Simulation summary

Calculations on Mn on Cu's site in CuAl2 (I4/mcm) with r2SCAN + defect scattering theory (remark: not checked against measurements; it's magnetic in only some functionals) yield a direction-averaged residual resistivity per atomic percent in the dilute limit of 7.38 μΩ cm per at.%, a specific residual resistivity along the a axis (dilute limit) of 7.45 μΩ cm per at.% and a Δρ0,c per at.% in the dilute limit of 7.26 μΩ cm per at.%.
Calculations on a ruthenium-on-silicon antisite defect (Ru(Si)) in ruthenium monosilicide (RuSi) (Pm-3m, cubic) with LAK + defect scattering theory (remark: not checked against measurements) yield a Δρ0/c in the dilute limit of 25.7 μΩ cm per at.%.
With LAK + defect scattering theory, we obtain for Cu on Si's site in VSi2 (P6222) (remark: not checked against measurements; only the initial slope, as a whole at.% may add far less) a direction-averaged residual resistivity per atomic percent in the dilute limit of 43.0 μΩ cm per at.%.
With RPBE + defect scattering theory, we obtain for titanium on the aluminum site (Ti(Al)) in CuAl (C2/m, monoclinic) (4i Wyckoff site of Al, closest atom Cu at a distance of 2.43 Å, unit cell with β = 125°) (remark: not checked against measurements) a direction-averaged residual resistivity per atomic percent in the dilute limit of 24.1 μΩ cm per at.%.